First-principles data

| Crystal | Space group | Theory | Remark | Result |
|---|---|---|---|---|
| Y3Sc3AuSi2 | P-62m, #189 | HSE06 | doubtful: it includes the strain energy of another functional's geometry | enthalpy of formation -0.67 eV/atom |
| Mg5PdZn | P4/mmm, #123 | PET-OMat-S (machine-learned potential) | - | elastic stiffness coefficient c44 35.48 GPa; Voigt-Reuss-Hill Poisson ratio ν_VRH 0.285; isotropic aggregate V_P 4.907 km/s; polycrystalline transverse sound velocity 2.688 km/s; Θ_D (elastic) 326.7 K |